First-principles data

formula	theory	distance to the nearest Os atom at the step's foot [angstrom]	net Bader charge at the bottom of the step [e]	Hirshfeld spin moment, absolute value, at the step's foot [μB]
one Co adatom at the triangular-microfaceted B step of the Os(0001) surface	r2SCAN+rVV10	2.43	0.32	2.09